Calculated properties

compound, space group, system, functional, result
FeRhNi₂ (1 0 0), I4/mmm, 7.1 Å thick, r²SCAN, D(E) averaged from about 0.2 eV below to about 0.2 eV above EF 0.673 states/eV per atom; degree of spin polarisation around EF -51.25 %; maximum local spin moment 3.362 Bohr magnetons
Rh2In2Sn, -, "(10-10) film, about 8 Å thick (on the ordered crystal's own axes), with Ga for the outermost In", GGA-PBEsol, D(E) averaged from about 0.2 eV below to about 0.2 eV above EF 0.502 states/eV per atom